First-principles data

2H-MoS2 (P63/mmc) with a substitutional P_S density of 7.7×10²⁰ cm⁻³ (2.08% of the S sublattice) (layered crystal in bulk form, neutral dopant superlattice, r2SCAN+rVV10 cell parameters of the undoped host, SOC excluded) was studied in r²SCAN on r²SCAN+rVV10 geometries (remark: not checked against measurements), where its Fermi level penetration into the valence band (rigid bands of the pure host, same hole density) equals 0.382 eV and its rigid-band density of states at the Fermi level of the undoped host at the same hole concentration equals 3.4e+21 per eV per cm³.